Simulation summary

[DFT (PBE)] orthorhombic ferric titanate [No. 36], -3% uniaxial strain along [100]: effective mass of electrons = 1.99 m0
[DFT-LDA] Li7TaO6 [R3], +4.5% uniaxial strain along [0001], other dimensions held: effective mass of electrons = 2.09 m0
[MS2] rhombohedral B5P3As2 [No. 160]: effective mass of electrons = 0.31 m0
[DFT (PBEsol)] orthorhombic Al3P2As [No. 44] (remark: doubtful): effective mass of electrons = 0.31 m0